SrPtWO6 (space group P312), neutral He interstitial defect, 27-atom cell, from the pure elements by DFT-r2SCAN → formation enthalpy 0.5 eV
ScRuPtSn (space group I-4m2), (100) facet, 4.3 Å film by DFT-HSE06 → density of states within about 0.2 eV of the Fermi energy 0.232 states/eV per atom
Co6PdNi (space group P3m1) by SevenNet-0 (machine-learned potential) → Voigt–Reuss–Hill shear modulus 64.33 GPa, VRH Young's modulus 174.3 GPa, C11 285.4 GPa, C12 179.3 GPa, C13 123.9 GPa, C33 379.4 GPa
Ba2SrCa (space group F-43m) by PET-MAD-S 1.6 (machine-learned potential) → bulk modulus K 11 GPa